DFT results

hybrid DFT (HSE06) gives L12-ordered CrPt3 (311) (d_slab = 4.7 Å) (remark: doubtful: it includes the strain energy of another functional's geometry) a surface formation energy of 2.11 J/m2. DFT (PBEsol) predicts that the (001) surface of Pd6Au5Ag (space group P2/m) (13.7 Å film) has a work function of 5.42 eV. hybrid DFT (HSE06) predicts that the (110) surface of PbPo (space group Fm-3m) (13.9 Å film) has a calculated band gap Eg of 0.82 eV. SCAN gives a neutral Ge vacancy in La2Fe2GeSi (space group P4mm) (24-atom cell) a DOS within ~0.4 eV of EF of 0.896 states/eV per atom. hybrid DFT (HSE06) gives a (11-20) slab of Ir-Co-Ni compound IrCo2Ni (approximately 8 Å thick, with Pt on the outermost Co sites) (remark: doubtful: the cells may differ in a second way, such as a distortion that only some of them made, so their differences needn't come from the stated change) a work function of 4.45 eV. DFT (r2SCAN) gives AgCu3Hg2S4Se4Sn2 (space group #1) a cell volume per atom of 23.7 Å3/atom. DFT (PBEsol) predicts that Ga2In4P3Sb3 (space group #1) has a DOS within ~0.4 eV of EF of 0.075 states/eV per atom. DFT (PBEsol) predicts that Cl2F2Fr2Hg (100) (space group #139) (d_slab = 9.9 Å) has a calculated band gap Eg of 2.37 eV. OFR2 gives the Zr-Co compound Zr3Co (space group #63) a DOS within ~0.4 eV of EF of 1.202 states/eV per atom. DFT (PBEsol) gives cobalt tellurite (001) (space group #62) (d_slab = 10.5 Å) (remark: not the ground state) a conduction band minimum below the vacuum level of 4.50 eV. mBEEF gives the neutral Sb_{P} defect (site 5 of 5) in ordered In0.5Al0.5P0.625Sb0.375 (space group #6) (64-atom simulation cell, with respect to the elemental phases) (remark: doubtful: it includes the strain energy of another functional's geometry) a defect formation energy of 0.68 eV. hybrid DFT (HSE06) predicts that the La-Pd-Zn-Hg compound LaPd2ZnHg (space group #22) has a calculated band gap Eg of 0.00 eV.